LAK predicts that La₂O₆ScY (space group R3, #146) has a volume of 16 Å³/atom.

HSE06 predicts that calcium replacing tin (CaSn) in NiAs-type IrSn (x_Ca = 6.25%) has a density of states within about 0.4 eV of the Fermi level of 0.316 states/eV per atom.

r2SCAN+rVV10 predicts that rhodium replacing cobalt (RhCo) in CoPPd (space group P4/nmm, #129) (on 1 of 8 sublattice sites) has a density of states within about 0.4 eV of the Fermi level of 0.270 states/eV per atom.

HSEsol predicts that a (112̄0) slab of InSSc₂ (slab thickness of about 9 Å, surface indexed in the ordered cell) has a density of states within about 0.2 eV of the Fermi level of 0.505 states/eV per atom.

r2SCAN gives Ag substituting for Hg in HgZn3S4 (space group P-43m) (1 in 4) a substitution energy of 1.0 eV.

PBEsol predicts that the (101̄1) facet of Ag₃CuIn₃ (space group P6₃/mmc, #194) (7.6 Å thick) has a surface energy of 0.8 J/m2.

PBEsol predicts that the (0001) surface of TaCo2Ni (space group R-3m) (6.2 Å film) has a surface energy of 3.2 J/m2.

PBEsol predicts that V2TiMoO8 (space group Cmm2) has a formation energy of -2.5 eV/atom.

r2SCAN+D3(BJ) predicts that a neutral sulfur vacancy (VS) (site 3 of 3) in S₃SeSnZr (space group Cm, #8) (simulation box of 36 atoms) has a mean outward shift of the defect site's first shell of neighbours of 0.359 Å and a largest shift of a host atom of 0.382 Å.

r2SCAN predicts that the (001) facet of Pt₄Rh₄W (space group I4/mmm, #139) (7.8 Å thick) has a surface energy of 2.6 J/m2.

HSE06 predicts that Ag substituting for Pt (next to 10 Pt and 2 W) in WPt8 (space group I4/mmm) (1 in 24) has a substitution energy of 0.7 eV.

HSE06 gives the (010) facet of Hg₂Te₃Zn (space group Cc, #9) (20.3 Å thick) an ionization energy of 5.4 eV.

LDA predicts that a neutral iodine vacancy (VI) (site 1 of 2) in ClCs₂I₅Nb (space group I4mm, #107) (36-atom host supercell, chemical potentials taken from the elemental phases) (remark: doubtful: it includes the strain energy of another functional's geometry) has a formation energy of 2.1 eV.

r2SCAN gives magnesium replacing platinum (MgPt) in BPt₂ (space group P6₃/mmc, #194) (on 1 of 16 sublattice sites) a density of states within about 0.4 eV of the Fermi level of 0.389 states/eV per atom.

LDA gives the (001) surface of GeSi3 (space group Pmmn) (10.9 Å film, hydrogen-capped) an ionization energy of 4.9 eV.

MS-B86bl gives manganese replacing niobium (MnNb) (site 1 of 2) in Nb₃Ni₅Sb₅ (space group P1, #1) (on 1 of 6 sublattice sites) (remark: doubtful: the moment doesn't fit the electron count, so bands are partly filled on this k-mesh) a net spin moment of the cell of 2.15 μB and a largest spin moment on one atom of 3.681 μB.

HSE06 gives a (100) slab of AgIn (thickness ≈ 13 Å, indices referred to the ordered cell, Sn substituted for the outermost In) a theoretical band gap of 0.0 eV.

PET-OMAD-S (machine-learned potential) gives a neutral silicon vacancy (VSi) (site 4 of 6) in GeSi₆Sn₅ (space group Cm, #8) (36-atom host supercell, chemical potentials taken from the elemental phases) a formation energy of 0.6 eV.

optB86b-vdW gives the (100) surface of NbNiGe (space group Pnma) (6.2 Å film) a work function of 4.8 eV.

PBEsol gives Pt4Ag (space group C2/m) an elastic Debye temperature of 251.1 K.

HSE06 gives CoIS (space group C2/m, #12) a theoretical smallest direct gap of 1.667 eV.

PBEsol predicts that the (112̄0) facet of AlGaMg₄Pd₂ (space group P6̄m2, #187) (6.6 Å thick) has a surface energy of 1.2 J/m2.

HSE06 gives carbon replacing phosphorus (CP) in As₂In₆PSb₃ (space group P3m1, #156) (on 1 of 4 sublattice sites) (remark: doubtful: it includes the strain energy of another functional's geometry) a substitution energy of 3.8 eV.

TASK predicts that Cu2SnTe3 (space group Imm2) has a density of states within about 0.2 eV of the Fermi level of 0.064 states/eV per atom.